Ba3MgNp2O9 [C2, no. 5]; r2SCAN+U; volume 15.5 Å^3/atom
CuLa2Se [Cmcm, no. 63]; r2SCAN+rVV10; CIELAB lightness L* 66; CIELAB a* 5; CIE b* 6; C* (CIELAB color) 8
Ba4LiO12Sb3 [Im-3m, no. 229]; r2SCAN shifted to the HSE06 gap; n(0) 1.96; high-frequency dielectric constant 3.85; refractive index at a wavelength of 589 nm 2.00; Abbe number Vd 34; photon energy hν at the 1 per micron onset of direct absorption 3.93 eV; computed absorption onset relative to the band gap 0.42 eV
Mg5Pd2Zn5 [Immm, no. 71]; r²SCAN; rigidity modulus 34.4 GPa; Young's modulus E 89.6 GPa; transverse contraction ratio 0.30; density ρ 5.30 g/cm^3; modulus of hydrostatic compression 74.4 GPa; A^U 1.1
I2OPa [R3m, no. 160]; r2SCAN+rVV10; ⟨V_Bader⟩(Pa) 18.8 Å^3; ⟨V_Bader⟩(O) 11.4 Å^3; ⟨V_Bader⟩(I) 39.1 Å^3
AgGa [Pnma, no. 62]; r²SCAN; CIELAB lightness L* 88; CIELAB a* 1; CIE b* -2; C* (CIELAB color) 2
Cs2Li2GeCl6 [C2/m]; r2SCAN+rVV10; electron DOS effective mass 0.98 m0; effective conduction band density of states (300 K) 2.4e+19 cm^-3; gap to the next-higher conduction band 0.61 eV; effective mass of holes 1.9 m0; valence-band density-of-states effective mass 3.7 m0; Nv at 300 K 1.8e+20 cm^-3
AgInMg2 [Pmm2, no. 25]; r²SCAN; bare plasma frequency ωpl 6.56 eV; rms Fermi velocity ⟨v_F²⟩^(1/2) 10.9 ×10⁵ m/s; figure of merit ρ0λ 13.1 ×10⁻¹⁶ Ω m²; minimum plasma frequency 5.94 eV; Drude plasma energy (maximum over directions) 7.21 eV; product of resistivity and electron mean free path along the most favourable axis 11.6 ×10⁻¹⁶ Ω m²